Crystal & Symmetry & Theory & Result \\
\hline
SrCuAsSe$_{3}$ & #11 & DFT (r2SCAN) & DOS-weighted average of E − E$_{VBM}$ over occupied Se 4p states -3.39 eV \\
Cs2AsBr5 & I4mm & r2SCAN+rVV10 & DOS-weighted average of E − E$_{VBM}$ over occupied Br 4p states -1.57 eV \\
CsRbNbCl$_{6}$ & #163 & r2SCAN+rVV10 & DOS-weighted average of E − E$_{VBM}$ over occupied Cl 3p states -3.77 eV \\
CaSb4Te7 & P-3m1 & r2SCAN+rVV10 & DOS-weighted average of E − E$_{VBM}$ over occupied Te 5p states -2.70 eV \\